Computed values

monoclinic TaRuSr2O6 in #12, (31-1) surface / DFT-r2SCAN / surface energy σ 1.42 J/m2
Ba3Lu2O6 in Cmce, (010) surface / DFT-r2SCAN / surface energy σ 0.67 J/m2
monoclinic MoW15B16 in #5, (331) surface / DFT-r2SCAN / surface energy σ 2.59 J/m2
Ba2La2O5 in Pnma, (121) surface / DFT-r2SCAN / surface energy σ 0.75 J/m2
Zr2CoAs in P21/m, (10-1) surface / DFT-r2SCAN / surface energy σ 1.52 J/m2
orthorhombic SnSr2O4 in #55, (001) surface / DFT-r2SCAN / surface energy σ 0.99 J/m2
orthorhombic Sc4Sb3Se in #65, (010) surface / DFT-r2SCAN / surface energy σ 0.56 J/m2
orthorhombic HgBaSe2 in #26, (011) surface / r²SCAN+rVV10 / surface energy σ 0.60 J/m2
triclinic Ti3Zr12Pb16AgO48 in #1, (120) surface / DFT-r2SCAN / surface energy σ 1.02 J/m2
orthorhombic NiZr3N in #63, (011) surface, no spin / DFT-r2SCAN / surface energy σ 2.01 J/m2
double perovskite WMgBa2O6, (100) surface / DFT-PBEsol / surface energy σ 1.21 J/m2
CaLa2TiO6 in P21/c, (111) surface / DFT-r2SCAN / surface energy σ 0.97 J/m2
orthorhombic Ge2SiS6 in #72, (103) surface / DFT-r2SCAN (remark: perhaps lowered by a distortion) / surface energy σ 0.31 J/m2
monoclinic In4Se3S2 in #12, (100) surface / r²SCAN+rVV10 / surface energy σ 0.32 J/m2
orthorhombic Bi3NaO4Br2 in #38, (110) surface / DFT-r2SCAN / surface energy σ 0.66 J/m2
Be8HgCd7Ge16P32 in I-4, (211) surface / DFT-r2SCAN / surface energy σ 0.81 J/m2